Simulation summary

the aqueous cleavage of the Si-O bond of Si(CH2Cl)(OH)2-OSiH3 (a cluster model of a low-k film or a silane's monolayer) by HF, 3 further explicit waters, etchant at 1 mol/L, associative path by DLPNO-CCSD(T)/CBS//B3LYP-D4 plus ωB97M-V/SMD solvation (remark: this method missed its lab check; in ωB97M-V/SMD it lies below a neighboring minimum, so is no barrier from that side) => Gibbs energy of the second transition state relative to the separated reactants (H transfer, 25 °C) 48.9 kJ/mol, Gibbs energy of the third transition state relative to the separated reactants (Si-O breaks, 25 °C) 44.6 kJ/mol
the aqueous cleavage of the Si-Si bond of Si(SiH3)(OH)2-SiH3 (a cluster model of silicon) by NH3, 3 further explicit waters, etchant at 1 mol/L, associative path by ωB97M-V/SMD//B3LYP-D4 (remark: this method missed its lab check) => gas-phase electronic part of the Gibbs energy barrier at 25 °C 45.3 kJ/mol, continuum solvation part of the Gibbs energy barrier at 25 °C -21.9 kJ/mol, zero-point part of the Gibbs energy barrier at 25 °C 11.3 kJ/mol, thermal enthalpy part of the Gibbs energy barrier at 25 °C -3.7 kJ/mol, entropic (-TΔS) part of the Gibbs energy barrier at 25 °C 58.9 kJ/mol
amorphous In-Ga-Zn oxide (In:Ga:Zn = 4:1:1), In atom (neighbours O at 2.07, 2.08, 2.15 and 2.18 Å; nearest metal In at 3.16 Å; 1.89 Å from the defect) with the most spin in its sphere at an O vacancy holding one H (charge 0; as H on metal; the missing O was bonded to 3 In and 1 Ga; nearest metals In at 1.8 Å, In at 1.9 Å, In at 2.5 Å, In at 3.3 Å and In at 3.4 Å) by r²SCAN (remark: not checked against measurements; a learned potential made the glass; it may ionize in a larger cell; this method's Ga and In couplings were 30 to 70% too small in two measured radicals; the isotropic part lacks core polarization; this form is never the stable one in HSE06) => isotropic ¹¹⁵In hyperfine coupling 1748 MHz, principal ¹¹⁵In hyperfine value (smallest in size) 1692 MHz, principal ¹¹⁵In hyperfine value (middle in size) 1697 MHz, principal ¹¹⁵In hyperfine value (largest in size) 1856 MHz
a-InGaZnO (In:Ga:Zn = 1:1:2), Zn atom (bonded to 5 O; 3.60 Å from the defect) at an O vacancy (charge 0; the missing O was bonded to 2 In and 2 Zn; nearest metals Zn at 1.7 Å, In at 1.7 Å, In at 2.3 Å, Zn at 3.0 Å and Ga at 3.5 Å) by r²SCAN (remark: not checked against measurements; a learned potential made the glass; the structure isn't a minimum in HSE06; with the core hole its sign may differ) => initial-state Zn 1s binding-energy shift (relative to its element's mean in the defect-free film) -0.37 eV, initial-state Zn 1s binding-energy shift (relative to the same atom without the defect) -0.11 eV
W_Ga + H near the interface of amorphous HfO2 on amorphous InGaZnO4, 2.8 Å into the amorphous InGaZnO4 from interface 1 by r²SCAN (remark: one site in one model; includes a wider rearrangement of the stack; an unsure charge correction; not checked against measurements) => passivation reaction energy (negative if exothermic) exchanging atoms with H2 molecules (Fermi level at mid-gap of amorphous InGaZnO4) -2.26 eV
wurtzite ZnO with Ca on 50% of the cation sites, stress-free, one quasi-random Zn24Ca24O48 cell, uniform polarization reversal through the layered hexagonal structure by r2SCAN+rVV10 (remark: this method missed its lab check; real films switch at far lower fields) => intrinsic coercive field from the path's steepest slope (forward) 5.3 MV/cm, intrinsic coercive field from the path's steepest slope (backward) 4.4 MV/cm
surface-bound HBr on silicon-terminated C54-TiSi2(111) by detailed balance with unit sticking on optB88-vdW//rev-vdW-DF2 (remark: the same calculation in rev-vdW-DF2 missed its lab check on binding energies) => log10 of the desorption rate constant in s⁻¹ (200 °C) 11.5, log10 of the desorption rate constant in s⁻¹ (300 °C) 12.0, log10 of the desorption rate constant in s⁻¹ (400 °C) 12.2
rhombohedral SnP3 (tin triphosphide) (R-3m, No. 166), r2SCAN structure by HSE06 + Boltzmann transport with a constant mean free path (remark: the same calculation in r2SCAN missed its lab check) => ordinary weak-field Hall coefficient at 295 K (negative if electron-like) (field along a) -3.23 ×10⁻¹⁰ m³/C, ordinary weak-field Hall coefficient at 295 K (negative if electron-like) (field along c) -0.554 ×10⁻¹⁰ m³/C, ordinary weak-field Hall coefficient at 295 K (negative if electron-like) (averaged over directions) -2.34 ×10⁻¹⁰ m³/C
amorphous TiO2 film surface with an areal OH density of 4.1/nm², full inhibitor layer of trimethoxy(propyl)silane (bound by Si(nPr)(OMe)3 + H* → SiC5H13O2* + CH4O), 1.46 nm² cell, 2.0 molecules per nm² by HSE06-D3(BJ)//r2SCAN+rVV10 (remark: r2SCAN+rVV10 missed its lab check on layers' densities and losses; one patch of a glass that a learned potential made; sensitive to the site) => mean reaction energy per molecule -1.10 eV, reaction energy of putting back the most weakly held molecule -0.89 eV
LaIr2 (Fd-3m), r2SCAN structure by LAK + Boltzmann transport with a constant mean free path (remark: the same calculation in r2SCAN missed its lab check) => apparent carrier density from the size of the mean Hall coefficient at 295 K 1.02 ×10²² cm⁻³, Hall mobility at 295 K per nm of mean free path 1.88 cm²/(V s)
gas-phase reaction BMe2(NHMe) → BMe2 + NHMe by ωB97M-V//PBE0-D3(BJ) (remark: not checked against measurements) => bond dissociation enthalpy at 298 K 548.9 kJ/mol, Gibbs energy of reaction at 298 K and 1 bar 493 kJ/mol, Gibbs energy of reaction at 500 K and 1 bar 453 kJ/mol, Gibbs energy of reaction at 700 K and 1 bar 414 kJ/mol
clean (0001) surface of cobalt in comparison with amorphous HfO2 bearing 6.7 OH per square nanometer, initial uptake of tetrakis(dimethylamido)hafnium after the inhibitor acetylacetone (enol) (100 Pa; a full layer wherever it stays), precursor at 10 Pa by transition-state theory on optB88-vdW//r2SCAN+rVV10 (no better than guessing on published processes) (remark: r2SCAN+rVV10 missed its lab check on sticking probabilities; first steps on ideal surfaces, not a film's selectivity; one patch of a glass that a learned potential made; the limits are for a further step that takes 1 s or no time; this approach missed its lab check on selectivity; uptake on Co(0001) is rough; uptake on HfO2 may be too low) => lower limit of log10 of the uptake rate on Co(0001) over that on HfO2 (150 °C) -3.7, lower limit of log10 of the uptake rate on Co(0001) over that on HfO2 (250 °C) -2.8, lower limit of log10 of the uptake rate on Co(0001) over that on HfO2 (350 °C) -2.1, upper limit of log10 of the uptake rate on Co(0001) over that on HfO2 (150 °C) 2.4, upper limit of log10 of the uptake rate on Co(0001) over that on HfO2 (250 °C) 4.9, upper limit of log10 of the uptake rate on Co(0001) over that on HfO2 (350 °C) 5.0
the gas-phase dissociative ionization e⁻ + AlMe2(NHMe) → AlMe(NHMe)⁺ + CH3 + 2 e⁻ by r2SCAN-D4//ωB97X-D3(BJ) (remark: not checked against measurements) => thermochemical threshold energy at 0 K 9.73 eV
methylated amorphous SiO2 with 2.8 × 10¹⁴ Si-CH3/cm² and 1.4 × 10¹⁴ OH/cm² (SiOCH model), reaction C-H* + RuO4 → C-(RuO4·H)* at a full inhibitor layer of acetic acid (bound by AcOH + OH* → C2H3O2* + H2O; 0.7 per nm²), 1.45 nm² cell by r2SCAN+rVV10 (remark: one patch of a glass that a learned potential made; the slab may have a lower form) => Bader charge of the reacting C atom at the transition state -0.85 e, Bader charge of the reacting H atom at the transition state 0.44 e
vacuum-separated Hf0.5Zr0.5O2 (010) slab containing 6 cation planes and constructed from the antipolar orthorhombic structure (space group Pbca), indexed on a 10.0 × 5.2 × 5.1 Å cell, Hf and Zr in alternate planes, at +3% biaxial strain, bare by r2SCAN+rVV10 (remark: this method missed its lab check; it may have no barrier to the lower form; only metastable) => change from the bulk in the spacing between cation layers 1 and 2 (counted from the face with the higher vacuum level) -3.5 %, change from the bulk in the spacing between cation layers 2 and 3 (counted from the face with the higher vacuum level) 0.6 %, change from the bulk in the spacing between cation layers 3 and 4 (counted from the face with the higher vacuum level) -0.1 %, change from the bulk in the spacing between cation layers 4 and 5 (counted from the face with the higher vacuum level) 3.1 %, change from the bulk in the spacing between cation layers 5 and 6 (counted from the face with the higher vacuum level) -1.5 %
monoclinic hafnium oxide, P-for-O substitution, on the O site with 3 Hf neighbours at a mean 2.08 Å, net spin 0 μB at charge +7 and 1 μB at charge +6 by r²SCAN (remark: it has rearranged away from the named sites; one charge is never the lowest (negative U); an unsure charge correction; the host also self-traps holes; such energies were too low in their lab check) => vertical photoionization energy (hole release from charge +7) 3.50 eV
loss of F⁻ from TiFCl on gas-phase electron attachment to leave neutral TiCl by B2GP-PLYP-D3(BJ)//ωB97X-D3(BJ) (remark: not checked against measurements) => thermochemical threshold energy at 0 K 3.07 eV
wz-AlN with a cation-site B concentration of 16.7%, (0001) film at +3% biaxial strain, one quasi-random Al40B8N48 cell, uniform polarization reversal through the layered hexagonal structure by GGA-PBEsol (remark: the same calculation in r2SCAN+rVV10 missed its lab check; real films switch at far lower fields) => intrinsic coercive field from the path's steepest slope (forward) 27.7 MV/cm, intrinsic coercive field from the path's steepest slope (backward) 25.8 MV/cm
Nb/N co-substituted polar orthorhombic HfO2, Nb at 12.5% of the cation sublattice and N at 6.25% of the anion sublattice, stress-free, one quasi-random Hf28Nb4O60N4 cell, single domain, axis 1 the long one and 3 along the polarization as counted from fluorite by r²SCAN (remark: not checked against measurements) => elastic constant C11 377 GPa, elastic constant C22 419 GPa, elastic constant C33 417 GPa, elastic constant C23 137 GPa, elastic constant C13 107 GPa, elastic constant C12 139 GPa
rutile osmium dioxide, r2SCAN structure by PBEsol + Boltzmann transport with a constant mean free path (remark: the same calculation in r2SCAN missed its lab check) => apparent carrier density from the size of the mean Hall coefficient at 295 K 2.22 ×10²² cm⁻³, Hall mobility at 295 K per nm of mean free path 1.85 cm²/(V s)
gas-phase dissociation TaEtCl4⁻ → TaCl4 + C2H5⁻ by ωB97M-V//ωB97X-D3(BJ) (remark: not checked against measurements) => dissociation energy at 0 K 4.68 eV
interstitial Sr atom in organosilicate glass (SiCOH) with CH3:Si = 1:1, charge 0, mean over cells' lowest sites by r2SCAN+rVV10 on r2SCAN geometries (remark: not checked against measurements; the glass is a bond-switching model) => solution energy (against bulk Sr) -0.18 eV, solution energy (against a free Sr atom) -2.16 eV
water attack on the SiN_x model cluster Si(NH2)2F-N(SiH3)2 in the aqueous phase with rupture of the Si–N bond, 3 further explicit waters, in pure water, associative path by ωB97M-V/SMD//B3LYP-D4 (remark: this method missed its lab check) => Gibbs energy of the reactant complex relative to the separated reactants (25 °C) 21.4 kJ/mol, Gibbs energy of the first intermediate relative to the separated reactants (adduct, 25 °C) 45.8 kJ/mol, Gibbs energy of the second transition state relative to the separated reactants (3 H transfers, 25 °C) 67.0 kJ/mol, Gibbs energy of the second intermediate relative to the separated reactants (adduct, 25 °C) -12.3 kJ/mol, Gibbs energy of the third transition state relative to the separated reactants (H transfer, 25 °C) 29.0 kJ/mol, Gibbs energy of the third intermediate relative to the separated reactants (adduct, 25 °C) 26.1 kJ/mol
elementary step CH3CHC* + * → CH2CHC* + H* on Al3Ti(110) with Al termination by rev-vdW-DF2 => C-H distance in the transition state (breaking bond) 1.74 Å, magnitude of the transition state's imaginary frequency (rigid slab) 764 cm-1, net Bader charge on the adsorbate in the transition state -2.09 e, zero-point correction to the forward barrier -0.20 eV